Simulation summary

Compound & Theory & Remark & Cahill-Pohl minimum thermal conductivity at 300 K [W/(m K)] & Cahill-Pohl minimum thermal conductivity at high temperature [W/(m K)] & Longitudinal speed of sound [km/s] & Transverse speed of sound [km/s] \\
\hline
amorphous Hf51Zr25Al14Ti10 oxide & r²SCAN+rVV10 & a learned potential made the glass & 1.0 & 1.2 & 5.48 & 2.82 \\
a-Sn-In-Zn-O (cation ratio Sn:In:Zn = 42:37:21) & r²SCAN+rVV10 & a learned potential made the glass & 0.93 & 1.0 & 5.13 & 2.54 \\
a-As–Sb–Te–Se (8 at.% As, 18 at.% Sb, 47 at.% Te and 27 at.% Se) & r²SCAN+rVV10 & a learned potential made the glass; its conductivities tend to be high & 0.24 & 0.24 & 2.18 & 1.17 \\
a-B$_{0.611}$C$_{0.084}$N$_{0.305}$:H (5 at.% H, 2.771 g/cc) & r²SCAN+rVV10 & a learned potential made the glass & 1.9 & 4.5 & 13.0 & 7.84 \\